Formula; Case; Theory; Remark; Energy relative to the start at s = 0.29 Å [meV per 5-atom cell]; Energy relative to the start at s = 0.57 Å [meV per 5-atom cell]; Energy relative to the start at s = 0.84 Å [meV per 5-atom cell]; Energy relative to the start at s = 1.12 Å [meV per 5-atom cell]; Energy relative to the start at s = 1.39 Å [meV per 5-atom cell]; Energy relative to the start at s = 1.64 Å [meV per 5-atom cell]
2D Ga2S3 monolayer of the α-In2Se3 structure type; at -2% biaxial strain, uniform polarization reversal at fixed lattice, starting with the fourfold metal below and sixfold above, s is the path length over all atoms; r²SCAN+rVV10; not checked against measurements; 8.2; 28.7; 59.1; 89.9; 112.6; 123.4